Simulation summary

| Crystal | System | Theory | Remark | Increase in potential energy at t = 25.1 fs [eV] | Increase in potential energy at t = 28.5 fs [eV] | Increase in potential energy at t = 50.1 fs [eV] | Increase in potential energy at t = 87 fs [eV] | Increase in potential energy at t = 128.5 fs [eV] | Increase in potential energy at t = 167.9 fs [eV] |
|---|---|---|---|---|---|---|---|---|---|
| bare Si(100), with buckled dimers (p(2×2)) | one impact of a neutral 25 eV Ne atom, incident along the normal, on a line that passes 1.79 Å from Si at the top and 0.84 Å from Si 1.4 Å below the top, slab at 0 K, depths below the host's highest atom, negative above it | r²SCAN molecular dynamics | one trajectory, not a mean | 8.48 | 7.82 | 9.32 | 16.10 | 16.72 | 13.44 |